We ran transition-state theory on ωB97M-V//r²SCAN+rVV10 on the reaction O-HfCl3* + H2O → O-HfCl2(OH)* + HCl (co-reactant's ligand exchange; following O-H* + HfCl4 → O-HfCl3* + HCl; the grafted Hf is bonded to two O and one OH of the surface) on monoclinic ZrO2(001) with a bridging hydroxyl coverage of 7.5 OH/nm² (A = 1.07 nm² per surface cell) (remark: r2SCAN+rVV10 missed its lab check on barriers; a higher saddle may lie on the way; a lower path may exist; other bonds change too; the barrier may be largely the molecule's release from another site; the products lie above the transition state) and found that its log10 r (r in s⁻¹ per free site), from the gas phase at 1 Torr and 300 °C is 2.3, its log10 r (r in s⁻¹ per free site), from the gas phase at 1 Torr and 400 °C is 2.1, its log10 of the rate constant in s⁻¹ from the adsorbed state at 100 °C is -1.4, its log10 of the rate constant in s⁻¹ from the adsorbed state at 200 °C is 1.4, its log10 of the rate constant in s⁻¹ from the adsorbed state at 300 °C is 3.3 and its log10 of the rate constant in s⁻¹ from the adsorbed state at 400 °C is 4.6.
We ran rev-vdW-DF2 on conversion of the ring species cyclo[CH2CH2CH2CH2CH2CH2CHCH]* to cyclo[CH2CH2CH2CHCH2CH2CHCH]* with release of H* onto Ru(0001) (remark: this method missed its lab check) and found that its forward activation barrier from the adsorbed reactant is 0.77 eV and its transition-state energy referenced to the vapor-phase reactant is -1.12 eV.
When tricarbonyl(trimethylenemethane)ruthenium adsorbed on a full inhibitor layer of (3-aminopropyl)triethoxysilane (bound by APTES + H* → SiC7H18NO2* + C2H6O; 1.4 per nm²) on OH-terminated amorphous SiO2 (4.1 OH nm⁻²) (1.45 nm² slab cell, gas phase at 10 Pa) is calculated with transition-state theory on r²SCAN+rVV10 (remark: not checked against measurements; one patch of a glass that a learned potential made; the slab has a lower form; with estimated vibrations), the lg θ_eq for molecular adsorption at 250 °C, with no reactions considered is -8.3.
We ran HSE06 on interstitial C in 3C-SiC (F-43m) (3C polytype, charge +1, spin 1/2, about D2 symmetry) and found that its combined contribution of all carbon atoms to the net spin magnetisation is 0.84 electrons and its combined contribution of all silicon atoms to the net spin magnetisation is 0.16 electrons.
When aqueous-phase scission of the zirconium–oxygen bond in Zr(OH)3-OZr(OH)3 (a molecular model for ZrO2) by the F⁻ ion (pathway other than the lowest located, new ligand first coordinates at the metal center, 3 additional waters treated explicitly, 1 molar etchant) is calculated with r²SCAN-D4/SMD//B3LYP-D4 (remark: this method missed its lab check; the metal has fewer neighbors than in many solids, so may react far more easily than its film; the metal may hold too few waters; ωB97M-V's barriers on metals are below measured ones; forms with a further bridge, which can be much lower, were left out), the ΔG‡ at 25 °C (maximum rise in G from the reactants or any prior minimum) is 49.8 kJ mol⁻¹.
When tetrakis(dimethylamido)hafnium adsorbed on a full inhibitor layer of butylamine (bound by BuNH2 → C4H11N*; 1.7 per nm²), less one molecule per cell, on a-Si3N4 slab terminated by NH2 (4.3 nm⁻²) and NH (4.3 nm⁻²) (A = 1.16 nm² per cell) is calculated with transition-state theory on optB88-vdW//r²SCAN+rVV10 (remark: not checked against measurements; one patch of a glass that a learned potential made; the slab has a lower form; with estimated vibrations), the E_a(molecular desorption, 250 °C) in the Arrhenius rate law is 1.60 eV, the base-10 logarithm of the rate constant for desorption of the intact molecule in s⁻¹ at 150 °C is 4.7, the base-10 logarithm of the rate constant for desorption of the intact molecule in s⁻¹ at 250 °C is 8.4 and the base-10 logarithm of the rate constant for desorption of the intact molecule in s⁻¹ at 350 °C is 10.8.
We ran r²SCAN with HSE06 band edges on the point defect W_i in o-HfO2 (Pca21) (remark: a lower state may be missing; an unsure finite-size correction; a charge may not be stable; such peaks were too low in GaN) and found that its luminescence band maximum for radiative capture of an electron by the defect with charge +4 is 2.52 eV.
When SiH3CH3/Mo(110) is calculated with detailed balance with unit sticking on optB88-vdW//rev-vdW-DF2 (remark: the same calculation in rev-vdW-DF2 missed its lab check on binding energies; some starts fell apart, so it may be short-lived), the desorption rate constant at 200 °C, log10(k/s⁻¹) is -3.4, the desorption rate constant at 300 °C, log10(k/s⁻¹) is 0.1 and the desorption rate constant at 400 °C, log10(k/s⁻¹) is 2.5.
When the point defect Na_Ge in alpha-GeTe (R3m) is calculated with HSE06, the shortest Na–Te bond length, q = -1 is 3.05 Å and the off-center displacement of Na (charge state -1) is 0.17 Å.
We ran LAK on r²SCAN geometries on an O atom (bonded to 1 In, 1 Ga and 1 Zn; 2.69 Å from the defect) at an O vacancy holding one H (charge +1; as H on metal; the missing O was bonded to 2 In, 1 Ga and 1 Zn; nearest metals Ga at 1.7 Å, Zn at 2.0 Å, In at 2.6 Å, In at 2.9 Å and Ga at 3.2 Å) in low-density a-InGaZnO4 model with ρ = 5.53 g·cm⁻³ (remark: such values missed their lab check; a learned potential made the glass) and found that its ¹⁷O quadrupolar coupling constant C_Q is 5.25 MHz.
We ran rev-vdW-DF2 on a substitutional Ge impurity at a lattice site 5.2 Å beneath the (110) surface of Rh (remark: this method missed its lab check on pure metals) and found that its substitution energy of Ge for Rh relative to bulk Ge and bulk Rh is -0.73 eV.
We ran HSE06 on the point defect Zr_Mg in MgO (Fm-3m) and found that its zero-phonon line for hole capture in charge state +1 is 4.89 eV, its E_rel (h⁺ capture at q = +1) is 1.24 eV, its mean energy of the phonons coupled to hole capture by a centre of charge +1 is 81 meV, its lower limit on the Huang–Rhys factor for hole capture by a center of charge +1 is 15.2, its classical barrier ΔE_b for non-radiative hole capture in the +1 charge state is 2.69 eV and its PL peak position for radiative hole capture by the +1 charge state is 3.65 eV.